PBEsol predicts that MgZn2Se3 (I-4m2) (-2% biaxial strain in the (001) plane) has a strain energy of 4.219 meV/atom and a half-trace of the in-plane stress tensor (compression negative) of -1.407 GPa.
PBEsol gives zinc tin antimonide (I-42d) (uniaxial [110] strain of -2%) a strain energy of 2.529 meV/atom and a uniaxial stress (+ tensile, − compressive) of -1.363 GPa.
PET-OMat-S+D3(BJ) (machine-learned potential) predicts that tellurium disulfide (R-3m) (+3.6% strain along the [11-20] axis, no transverse cell relaxation) has a strain energy of 7.962 meV/atom and a uniaxial stress (+ tensile, − compressive) of 2.834 GPa.
CHGNet 0.3.0 (machine-learned potential) predicts that cobalt digermanide (Cmce) (+3.6% [001]/[100] shear strain) has a strain energy of -0.055 meV/atom and a shearing stress of 0.027 GPa.
MACE-MPA-0 (machine-learned potential) predicts that gamma-silicon nitride (Fd-3m) (+5.4% [001]/[110] shear strain) has a strain energy of 26.54 meV/atom and a shearing stress of 18.19 GPa.
Vashishta (force field) gives wurtzite indium(III) phosphide (+4.5% [11-20]/[0001] shear strain) a strain energy of 4.403 meV/atom and a shearing stress of 1.120 GPa.
PBEsol+D3(BJ) gives zinc(II) oxide (F-43m) (+2.25% [001]/[110] shear strain) a strain energy of 1.150 meV/atom and a shearing stress of 1.379 GPa.
PET-OMat-S (machine-learned potential) predicts that HfRuRhGa (F-43m) (biaxially strained by +1.5% in the (001) plane) has a strain energy of 7.066 meV/atom and a half-trace of the in-plane stress tensor (compression negative) of 4.856 GPa.
PBEsol predicts that dihafnium sulfide (P6<sub>3</sub>/mmc) (uniaxial [11-20] strain of +1.2%) has a strain energy of 1.187 meV/atom and a uniaxial stress (+ tensile, − compressive) of 1.808 GPa.
PET-MAD-S 1.6+D3(BJ) (machine-learned potential) predicts that Ca<sub>2</sub>In<sub>2</sub>S<sub>5</sub> (P-3m1) ((0001) in-plane biaxial strain of +1.6%, no out-of-plane cell relaxation) has a strain energy of 4.620 meV/atom and a half-trace of the in-plane stress tensor (compression negative) of 1.797 GPa.
PET-MAD-S 1.6+D3(BJ) (machine-learned potential) predicts that ordered BaSe<sub>0.75</sub>Te<sub>0.25</sub> (I4/mmm) (uniaxial [110] strain of -0.5%) has a strain energy of 0.117 meV/atom and a uniaxial stress (+ tensile, − compressive) of -0.229 GPa.
PET-OMAD-S (machine-learned potential) predicts that ordered Ga<sub>0.25</sub>Al<sub>0.75</sub>N (Cm) (biaxially strained by -1.5% in the (001) plane) has a strain energy of 5.607 meV/atom and a half-trace of the in-plane stress tensor (compression negative) of -5.736 GPa.
LDA predicts that magnesium sesquicarbide (C2/m) (uniaxial [001] strain of +3.6%) has a strain energy of 3.478 meV/atom and a uniaxial stress (+ tensile, − compressive) of 3.011 GPa.
rev-vdW-DF2 predicts that rock-salt BaTe (Fm-3m) (+3% biaxial strain in the (110) plane, other dimensions held) has a strain energy of 16.38 meV/atom and a half-trace of the in-plane stress tensor (compression negative) of 1.867 GPa.
MACE-MPA-0 (machine-learned potential) gives Ba4SiGeS4Se4 (Pm) (+1.5% uniaxial strain along [010]) a strain energy of 0.897 meV/atom and a uniaxial stress (+ tensile, − compressive) of 0.621 GPa.
LDA gives ordered Sn<sub>0.25</sub>Ge<sub>0.75</sub>S<sub>0.5</sub>Se<sub>0.5</sub> (R3m) ((0001) in-plane biaxial strain of -1.5%, no out-of-plane cell relaxation) a strain energy of 4.506 meV/atom and a half-trace of the in-plane stress tensor (compression negative) of -2.334 GPa.
r2SCAN gives ZrTi<sub>2</sub>Ni<sub>3</sub>Si<sub>3</sub> (P3m1) (biaxially strained by +1.5% in the (0001) plane) a strain energy of 6.716 meV/atom and a half-trace of the in-plane stress tensor (compression negative) of 4.726 GPa.
r2SCAN predicts that MgBi<sub>2</sub>HfO<sub>6</sub> (R3) (+1.5% [11-20]/[0001] shear strain) has a strain energy of 0.340 meV/atom and a shearing stress of 0.540 GPa.
PBEsol gives Zn5Se3STe (Cm) (+2% biaxial strain in the (001) plane, other dimensions held) a strain energy of 7.702 meV/atom and a half-trace of the in-plane stress tensor (compression negative) of 2.602 GPa.
r²SCAN+D3(BJ) gives ordered SnS<sub>1.5</sub>Te<sub>0.5</sub> (P-3m1) (biaxially strained by +0.5% in the (0001) plane) a strain energy of 0.532 meV/atom and a half-trace of the in-plane stress tensor (compression negative) of 0.659 GPa.
EAM (force field) gives CoNi<sub>2</sub> (I4/mmm) ((001) in-plane biaxial strain of +1%, no out-of-plane cell relaxation) a strain energy of 2.582 meV/atom and a half-trace of the in-plane stress tensor (compression negative) of 3.491 GPa.
r2SCAN gives Cu<sub>2</sub>HgGeS<sub>2</sub>Te<sub>2</sub> (C2) (biaxially strained by +1% in the (010) plane) a strain energy of 0.988 meV/atom and a half-trace of the in-plane stress tensor (compression negative) of 0.664 GPa.
PET-MAD-S 1.6 (machine-learned potential) predicts that Cd<sub>2</sub>HfO<sub>4</sub> (C2/m) (biaxially strained by +0.75% in the (001) plane) has a strain energy of 0.657 meV/atom and a half-trace of the in-plane stress tensor (compression negative) of 1.043 GPa.
MACE-MPA-0+D3(BJ) (machine-learned potential) predicts that 2H-tin(IV) sulfide (+1.5% [11-20]/[1-100] shear strain) has a strain energy of 0.727 meV/atom and a shearing stress of 0.703 GPa.